Calculated properties

When Pb₂TiSnO₆ [Pmm2] is calculated with r2SCAN (remark: doubtful: it includes the strain energy of another functional's geometry), the ΔEf is -2.1 eV atom⁻¹.
When ScAlO₃ [R32] (pressure: 8 GPa) is calculated with PBEsol, the calculated minimum direct energy gap is 4.553 eV.
When Ag₃Cu₃Sb₂ [Pmm2] is calculated with PBE (remark: doubtful: it includes the strain energy of another functional's geometry), the ΔEf is 0.2 eV atom⁻¹.
When Pb₂Hg₂Se₃Te [Pm] is calculated with PBE (remark: doubtful: it includes the strain energy of another functional's geometry), the ΔEf is -0.4 eV atom⁻¹.
When GeSi5N8 [R-3m] is calculated with r2SCAN, the calculated electronic band gap is 2.9 eV.
We ran LAK on Pb2Ge3C5 [C2] (on the lattice of Pb2Si3C5) and found that its average electron effective mass is 0.20 m0.
When GeSnO₄ [Cmmm] is calculated with PBEsol, the average volume per atom is 11 Å^3/atom.
We ran PET-OMat-S (machine-learned potential) on D022 NbAl₃ and found that its average volume per atom is 16 Å^3/atom.
When TaNb2Ru9 [Cmmm] (+1.6% biaxial strain in the (100) plane) is calculated with r2SCAN, the electronic DOS in a window of about ±0.4 eV centered on the Fermi energy is 1.118 states/eV per atom, the energy relative to the unstrained structure is 12.03 meV/atom and the average in-plane stress (tensile positive) is 8.356 GPa.
We ran PET-OMAD-S (machine-learned potential) on CdAgPO4 [Cmcm] (-1% biaxial strain in the (001) plane) and found that its energy relative to the unstrained structure is 1.185 meV/atom and its average in-plane stress (tensile positive) is -1.513 GPa.
We ran PET-OMAD-S+D3(BJ) (machine-learned potential) on InAlPBi [Pm] and found that its bulk modulus B0 is 56 GPa.
We ran PBEsol on K3Sb [P63/mmc] (remark: without LO-TO splitting) and found that its highest optical phonon frequency at Γ is 133 cm^-1.
We ran PET-OMat-S (machine-learned potential) on CaCdSn₂ [P4/mmm] ((001) plane strained biaxially by +1.2%) and found that its average volume per atom is 27 Å^3/atom.
We ran WC on rock-salt InN (at the lattice parameters of ScN) and found that its calculated electronic band gap is 0.7 eV. Experimentally, unstrained InN (P63mc) has a band gap of 0.67 eV (direct).
When rock-salt NbC is calculated with PBE, the electronic DOS in a window of about ±0.2 eV centered on the Fermi energy is 0.367 states/eV per atom and the average vF is 8.108 10⁵ m/s.
When HfSSe [P3̄m1] is calculated with r²SCAN+D3(BJ), the elastic constant C33 is 37.62 GPa, the elastic constant C44 is 10.39 GPa and the isotropic Poisson ratio (VRH) is 0.217.
When Sn₂PtTe₃S₂Se [P3m1] is calculated with LDA, the DOS at EF is 0.358 states/eV per atom.
We ran SevenNet-0 (machine-learned potential) on Ir₂RhNiAl₄ [P4mm] and found that its elastic constant C44 is 55.17 GPa.
We ran LDA on an atomically thin sheet of Ga₄TeSeS₂ (remark: doubtful) and found that its E_vac − E_CBM is 4.6 eV.
When hexagonal VB₂ (under uniaxial strain of -1.6% in the [11̄00] direction) is calculated with PBE, the lattice parameter along the a axis is 2.962 angstrom, the cell length c is 3.040 angstrom, the volumetric mass density is 5.169 g/cc, the mean nearest-neighbour distance is 1.899 angstrom, the shortest bond length from B to its first coordination sphere is 1.709 angstrom and the d_max from B to its first coordination shell is 1.723 angstrom. In the lab, unstrained VB2 (C32 (AlB2 type), P6/mmm) shows a = 2.998, c = 3.055 Å. In the lab, unstrained VB2 (P6/mmm) shows a density of 5.062 g/cm³ (X-ray density).
When Pb₂HfTiO₆ [P4mm] (ε_biax = +2% in the (001) plane, all other strains zero) is calculated with PBEsol, the calculated minimum direct energy gap is 2.747 eV.
When PtPdNi₂ [P4mm] is calculated with EAM (force field), the lowest zone-center optical phonon frequency (negative if imaginary) is 96.21 cm^-1.
When CsO₃Cl [R3m] ((112̄0) plane strained biaxially by -0.75%) is calculated with PBE+D3(BJ), the energy relative to the unstrained structure is 0.223 meV/atom and the average in-plane stress (tensile positive) is -0.235 GPa.
We ran PBEsol on VW₃ [Cmmm] ((010) plane strained biaxially by +2.4%) and found that its electronic DOS in a window of about ±0.2 eV centered on the Fermi energy is 0.476 states/eV per atom, its average vF is 6.055 10⁵ m/s, its energy relative to the unstrained structure is 22.69 meV/atom and its average in-plane stress (tensile positive) is 9.883 GPa.
We ran optB88-vdW on Ba₄AlGa₃Si₄H₄ [P3m1] (remark: doubtful: it includes the strain energy of another functional's geometry) and found that its ΔEf is -0.6 eV atom⁻¹.
When Cr3Si-type Nb₃Si (pressure: 4 GPa) is calculated with PW91, the electronic DOS in a window of about ±0.2 eV centered on the Fermi energy is 1.302 states/eV per atom.
When Zr3N [R-3c] (-2.25% biaxial strain in the (0001) plane) is calculated with r2SCAN, the average volume per atom is 18 Å^3/atom.
When Ga₃PO₇ [R3m] ((0001) plane strained biaxially by +2%) is calculated with PBE, the average electron effective mass is 0.32 m0.
We ran r2SCAN on MgGaAlSe₄ [I4̄] (pressure: 4 GPa) and found that its lowest zone-center optical phonon frequency (negative if imaginary) is 85.32 cm^-1, its average ε∞ is 5.653, its directionally averaged long-wavelength refractive index is 2.378 and its double refraction (ne − no) is 0.039.
We ran HSEsol on VNbO₄ [Cmmm] ((001) plane strained biaxially by +3%) and found that its largest local spin magnetic moment μ_spin is 1.830 Bohr magnetons.
We ran PBEsol on HfNbC₂ [P4/mmm] and found that its calculated electronic band gap is 0.0 eV.
When Na2InCrO4 [C2/m] (-0.75% biaxial strain in the (001) plane) is calculated with PBE, the net magnetization is 0.4 μ_B/atom.